First-principles data

According to HSE06, rhombohedral BaPdAgCd (R3m) (with the lattice vectors of BaPdAgIn) has a computed energy band gap of 0.00 eV.